DFT results

PBE0-D3(BJ) on r²SCAN+rVV10 geometries predicts that the reaction Si-C + H2O → Si-OH + H-C of one molecule with one Si-C bond in amorphous SiCN:H dielectric whose H atomic fraction is 39% (represented by Si36N22C28H54) (at one 1.89 Å bond picked as typical, with the attacked Si bonded to 3 N and 1 C, and the leaving C to 2 H and 2 Si at angles of 107°, 110° and 115° to the bond) (remark: not checked against measurements; the glass is a bond-switching model) has an energy of the pre-reaction complex relative to the gas-phase molecule and the bare glass of -0.41 eV. PBE0-D3(BJ) on r²SCAN+rVV10 geometries gives the reaction Si-O + H2O → Si-OH + H-O of one molecule with one Si-O bond in amorphous Na2Si2O5 (at one 1.57 Å bond picked for a low transition state, with the attacked Si bonded to 4 O, and the leaving O to 1 Si and 3 Na at angles of 119°, 119° and 120° to the bond) (remark: not checked against measurements; a learned potential made the glass; other bonds change too; the search is unsure in glasses with a metal) an energy of the pre-reaction complex relative to the gas-phase molecule and the bare glass of -1.10 eV. rev-vdW-DF2 on r²SCAN+rVV10 geometries predicts that the reaction Si-O + H2 → Si-H + H-O of one molecule with one Si-O bond in amorphous SiO2 with one OH group per six Si atoms (Si36O75H6 model) (at one 1.63 Å bond picked for a low product, with the attacked Si bonded to 4 O, and the leaving O to 2 Si at an angle of 125° to the bond) (remark: not checked against measurements; the glass is a bond-switching model) has an energy of the pre-reaction complex relative to the gas-phase molecule and the bare glass of 0.25 eV. r²SCAN on r²SCAN+rVV10 geometries gives the reaction Si-O + H2 → Si-H + H-O of one molecule with one Si-O bond in BPSG (Si28B6P4O75 model, Si:B:P = 14:3:2) (at one 1.62 Å bond picked as typical, with the attacked Si bonded to 4 O, and the leaving O to 2 Si at an angle of 136° to the bond) (remark: not checked against measurements; the glass is a bond-switching model) an energy of the pre-reaction complex relative to the gas-phase molecule and the bare glass of 0.28 eV. r²SCAN on r²SCAN+rVV10 geometries gives the reaction Si-CH3 + NH3 → Si-NH2 + CH4 of one molecule with one Si-CH3 bond in organosilica glass (SiCOH) with Si:CH3 = 3:1 (model composition Si30C10O55H30) (at one 1.83 Å bond picked as typical, with the attacked Si bonded to 3 O and 1 C, and the leaving C to 3 H and 1 Si at angles of 109°, 111° and 112° to the bond) (remark: not checked against measurements; the glass is a bond-switching model) an energy of the pre-reaction complex relative to the gas-phase molecule and the bare glass of -0.23 eV. r²SCAN on r²SCAN+rVV10 geometries gives the reaction Si-H + NH3 → Si-NH2 + H2 of one molecule with one Si-H bond in amorphous SiCN:H dielectric whose H atomic fraction is 21% (represented by Si46N32C26H28) (at one 1.49 Å bond picked for a low transition state, with the attacked Si bonded to 1 H and 3 C, and the leaving H to 1 Si) (remark: not checked against measurements; the glass is a bond-switching model; this glass's gap and easiest reactions may be those of defects) an energy of the pre-reaction complex relative to the gas-phase molecule and the bare glass of -0.15 eV. r²SCAN+rVV10 predicts that the reaction Si-O + NH3 → Si-NH2 + H-O of one molecule with one Si-O bond in porous OSG (SiCOH) network of composition Si27C18O45H54 with three Si atoms for every two methyl groups (at one 1.64 Å bond picked for a low transition state, with the attacked Si bonded to 3 O and 1 C, and the leaving O to 2 Si at an angle of 131° to the bond) (remark: not checked against measurements; the glass is a bond-switching model) has an energy of the pre-reaction complex relative to the gas-phase molecule and the bare glass of -0.36 eV. r²SCAN+rVV10 gives the reaction C=C + HF → C(F)-CH of one molecule with one C=C bond in amorphous carbon hydrogenated to 36 at.% H (model composition C96H54) (at one 1.32 Å bond picked as typical, with the attacked C bonded to 3 C, and the double bond's other C to 3 C at angles of 116° and 126° to the bond) (remark: not checked against measurements; the glass is a bond-switching model) an energy of the pre-reaction complex relative to the gas-phase molecule and the bare glass of -0.56 eV.